First-principles data

nickel monosilicide (Pnma), oxygen atoms inserted at random interstitial positions, 3.1 for every 100 atomic sites of the perfect crystal; GGA-PBEsol (remark: a cell changed shape, which a film might not allow); minimum interatomic distance r_min for O-O pairs 2.71 Å; minimum O–Ni nearest-neighbor distance 1.92 Å; minimum O–Si nearest-neighbor distance 1.66 Å; minimum interatomic distance r_min for Ni-Ni pairs 2.43 Å; minimum Ni–Si nearest-neighbor distance 2.15 Å; minimum interatomic distance r_min for Si-Si pairs 2.47 Å
ditantalum nitride (P-3m1), O randomly substituted for N, 6.1 defects per 100 lattice sites, i.e. 18% of the N sublattice; GGA-PBEsol (remark: a cell changed shape, which a film might not allow); minimum interatomic distance r_min for O-O pairs 2.82 Å; minimum O–N nearest-neighbor distance 2.83 Å; minimum O–Ta nearest-neighbor distance 2.19 Å; minimum interatomic distance r_min for N-N pairs 2.88 Å; minimum N–Ta nearest-neighbor distance 2.14 Å; minimum interatomic distance r_min for Ta-Ta pairs 2.74 Å
rhodium silicide (Pnma), oxygen atoms inserted at random interstitial positions, 6.0 for every 100 atomic sites of the perfect crystal; GGA-PBEsol (remark: many defects may have changed form on relaxing); minimum interatomic distance r_min for O-O pairs 2.50 Å; minimum O–Rh nearest-neighbor distance 1.97 Å; minimum O–Si nearest-neighbor distance 1.67 Å; minimum interatomic distance r_min for Rh-Rh pairs 2.63 Å; minimum Rh–Si nearest-neighbor distance 2.24 Å; minimum interatomic distance r_min for Si-Si pairs 2.53 Å
copper dialuminide (I4/mcm), oxygen atoms inserted at random interstitial positions, 6.2 for every 100 atomic sites of the perfect crystal; GGA-PBEsol; minimum interatomic distance r_min for O-O pairs 4.36 Å; minimum O–Cu nearest-neighbor distance 3.04 Å; minimum O–Al nearest-neighbor distance 1.88 Å; minimum interatomic distance r_min for Cu-Cu pairs 2.35 Å; minimum Cu–Al nearest-neighbor distance 2.45 Å; minimum interatomic distance r_min for Al-Al pairs 2.61 Å